First-principles data

Formula; Symmetry; Method; Result
tetragonal CaYSn2; P4/mmm; PET-MAD-S 1.6 (machine-learned potential); "C44 24.69 GPa; Poisson's ratio from the Hill-averaged bulk and shear moduli 0.293"
MgAuCu2; I4/mmm; PET-OMAD-S (machine-learned potential); "C44 70.61 GPa; Poisson's ratio from the Hill-averaged bulk and shear moduli 0.323"
TiNbMo2N4; P-6m2; MACE-MPA-0 (machine-learned potential); "C44 124.9 GPa; Poisson's ratio from the Hill-averaged bulk and shear moduli 0.302; polycrystalline longitudinal sound velocity 8.515 km s⁻¹; transverse elastic wave velocity in the polycrystal 4.534 km s⁻¹; Debye temperature derived from elastic moduli 695.0 K"
tetragonal ordered W0.5Mo0.5Pd2; P4/mmm; EAM (force field); "C44 50.59 GPa; Poisson's ratio from the Hill-averaged bulk and shear moduli 0.403; polycrystalline longitudinal sound velocity 3.880 km s⁻¹; transverse elastic wave velocity in the polycrystal 1.563 km s⁻¹; Debye temperature derived from elastic moduli 209.4 K"